Computed values

1. otherwise H-terminated Si(110), band of the antisymmetric deformation of SiH3 bonded to Si (2 modes per cell) at the reacting site before the step Si2H5* → SiH* + SiH4(g) (at two bonded surface atoms (Si-Si2H5 and Si-H)), slab model with a cell area of 1.3 nm²: rev-vdW-DF2 (remark: not checked against measurements) out-of-plane IR intensity per cell 34 km/mol
2. a-SiO2 surface at a coverage of 4.1 OH/nm², band of the bend of CH bonded to two C and Hf (the 4th highest in wavenumber of 5 such; 2 modes per cell) at the reacting site before the step O-H* + O-Hf(C5H5)(NMe2)2* → (O)2Hf(C5H5)(NMe2)* + HNMe2 (earlier: HfCp(NMe2)3 binds at O-H and loses NMe2 as HNMe2), slab model with a cell area of 1.5 nm²: r2SCAN+rVV10 (remark: not checked against measurements; one small patch, and a learned potential made the glass) out-of-plane IR intensity per cell 0.2 km/mol